First-principles data

## amorphous HfO₂ surface bearing 6.7 OH groups per nm², reaction [C8H17O3P]* + HfCl4 → Cl* + [C8H17O3P]HfCl3* at a full inhibitor layer of octylphosphonic acid (bound by OctPO3H2 + OH* → PC8H17O3* + H* + H2O; 5.0 per nm²), 10 Pa gas pressure, 1.19 nm² cell
transition-state theory on rev-vdW-DF2//r2SCAN+rVV10 results
remark: not checked against measurements; one patch of a glass that a learned potential made; the reference layer relaxed to a lower form; the top may be a constrained point on the way into the layer; with estimated vibrations
Arrhenius activation energy referenced to the adsorbed state at 250 °C: 2.04 eV
log10 of the first-order rate constant for reaction of the adsorbed species, in s⁻¹, at 250 °C: -8.3
log10 of the rate constant of the reverse reaction in s⁻¹ at 250 °C: 5.3
log10 of the gross forward rate per site in s⁻¹ at 250 °C, not corrected for the reverse reaction: -18.7

## pristine TiN(100), reaction C6H4N3* + H2 → benzotriazole + H* at a full inhibitor layer of benzotriazole (bound by benzotriazole → C6H4N3* + ½ H2; 5.0 per nm²), 10 Pa gas pressure, 1.78 nm² cell
transition-state theory on rev-vdW-DF2//r2SCAN+rVV10 results
remark: r2SCAN+rVV10 missed its lab check on layers' densities and losses; the loss may only thin the layer
common logarithm of the net per-site reaction rate in s⁻¹ at 150 °C, competition from other reactions ignored: -11.3
common logarithm of the net per-site reaction rate in s⁻¹ at 250 °C, competition from other reactions ignored: -7.4
common logarithm of the net per-site reaction rate in s⁻¹ at 350 °C, competition from other reactions ignored: -4.9
common logarithm of the net per-site reaction rate in s⁻¹ at 450 °C, competition from other reactions ignored: -3.1

## W (110), bare, reaction Mo(PhEt)2 → C16H19Mo* + H* (by C-H scission; Mo(PhEt)2 = bis(ethylbenzene)molybdenum) at a full inhibitor layer of butanethiol (bound by BuSH → C4H9S* + ½ H2; 6.1 per nm²), less one molecule per cell,, 10 Pa gas pressure, 1.48 nm² cell
transition-state theory on rev-vdW-DF2//r2SCAN+rVV10 results
remark: not checked against measurements; a structure isn't fully relaxed; an unconfirmed saddle; assumes that the H is carried off; the reference layer relaxed to a lower form; with estimated vibrations
common logarithm of the net per-site reaction rate in s⁻¹ at 150 °C, competition from other reactions ignored: -15.5
common logarithm of the net per-site reaction rate in s⁻¹ at 250 °C, competition from other reactions ignored: -13.1
common logarithm of the net per-site reaction rate in s⁻¹ at 350 °C, competition from other reactions ignored: -11.5

## Cu (111), bare, bis(ethylcyclopentadienyl)ruthenium adsorbed on a full inhibitor layer of butyl(dimethylamino)dimethylsilane (bound by SiMe2(nBu)(NMe2) → SiC8H20N* + ½ H2; 1.3 per nm²), in-plane cell area 1.48 nm²
transition-state theory on optB88-vdW//r2SCAN+rVV10 results
remark: not checked against measurements; with estimated vibrations
Arrhenius activation energy for molecular desorption (250 °C): 0.99 eV
log10 of the first-order rate constant for molecular desorption in s⁻¹ at 150 °C: 6.4
log10 of the first-order rate constant for molecular desorption in s⁻¹ at 250 °C: 8.7
log10 of the first-order rate constant for molecular desorption in s⁻¹ at 350 °C: 10.2